{"formula": "Fe6CoAu2(0 0 1)", "sg": "I4/mmm, No. 139", "xc": "RPBE", "remark": "on (001), next to Au", "dissociative adsorption barrier of gas-phase H2O (RPBE) [eV]": 1.85, "RPBE transition-state energy for H2O dissociation [eV]": 1.85, "dissociative chemisorption energy of H2O with fragments on neighbouring sites at the RPBE level [eV]": 1.38}
{"formula": "Ta4Co3Au2(0 0 1)", "sg": "I4/mmm, No. 139", "xc": "RPBE", "remark": "on (001), nearest to Au", "dissociative adsorption barrier of gas-phase H2O (RPBE) [eV]": 1.67, "RPBE transition-state energy for H2O dissociation [eV]": 1.67}
{"formula": "TaW2Pd(0 0 1)", "sg": "P4/nmm, No. 129", "xc": "RPBE", "remark": "on (001), next to Pd", "dissociative adsorption barrier of gas-phase H2O (RPBE) [eV]": 1.01, "RPBE activation energy for H2O* dissociation [eV]": 1.14, "RPBE transition-state energy for H2O dissociation [eV]": 1.01}
{"formula": "Mg2Ti3Pd17Au6", "sg": "P-1", "case": "(001) surface", "xc": "RPBE", "remark": "on (001), next to Pd", "dissociative adsorption barrier of gas-phase H2O (RPBE) [eV]": 1.52, "RPBE transition-state energy for H2O dissociation [eV]": 1.52}
{"formula": "TiAg2Al5(0 0 1)", "sg": "Pmma, No. 51", "xc": "RPBE", "remark": "on (001), next to Ag", "dissociative adsorption barrier of gas-phase H2O (RPBE) [eV]": 1.68, "RPBE transition-state energy for H2O dissociation [eV]": 1.68, "dissociative chemisorption energy of H2O with fragments on neighbouring sites at the RPBE level [eV]": 1.35}
{"formula": "Ti2CuHg(0 0 1)", "sg": "P4/nmm, No. 129", "xc": "RPBE", "remark": "on (001), nearest to Hg", "dissociative adsorption barrier of gas-phase H2O (RPBE) [eV]": 1.86, "RPBE transition-state energy for H2O dissociation [eV]": 1.86}